DFT results

| Crystal | Case | Method | Remark | E_vac at the face with positive polarisation charge referenced to E_vac at the face with negative polarisation charge [eV] |
|---|---|---|---|---|
| substrate-free Hf0.5Zr0.5O2 film with a thickness of 8 cation layers, cut parallel to the (011) plane of the polar Pca21 crystal | c as the polar axis, Hf layers alternating with Zr layers, 37 Å² surface cell with 2 H⁺ bound to the negative side and 2 OH⁻ to the positive side | PBEsol on r²SCAN+rVV10 geometries | not checked against measurements; sensitive to the arrangement of H | 0.80 |
| substrate-free ZrO2 film with a thickness of 8 cation layers, cut parallel to the (011) plane of the polar Pca21 crystal | polar axis ∥ c, biaxial strain ε = -1.5%, 1 × (OH⁻ on the +P face, H⁺ on the −P face) added per 37 Å² surface cell | LDA on r²SCAN+rVV10 geometries | not checked against measurements; sensitive to the arrangement of H | 0.71 |